Calculated properties

An O atom (bonded to 1 In, 1 Ga and 2 Zn at 1.84 to 2.42 Å) in amorphous InGaZnO4 (defect-free, quenched sample 8) was studied in r²SCAN (remark: such values missed their lab check; a learned potential made the glass), where its ¹⁷O QCC (C_Q) equals 3.81 MHz and its asymmetry parameter η of the electric field gradient tensor equals 0.37.